We ran r2SCAN meta-GGA on As2Ge3 in C2/m and found that its net magnetic moment is 0.0 μB per atom. We ran r2SCAN+rVV10 on CaPtF6 (calcium hexafluoroplatinate) in R-3 and found that its net magnetic moment is 0.0 μB per atom. When GaHf11N12 in P-6m2 is calculated with r2SCAN meta-GGA, the net magnetic moment is 0.0 μB per atom. We ran r2SCAN meta-GGA on LaPd2B2C in I4/mmm and found that its net magnetic moment is 0.0 μB per atom.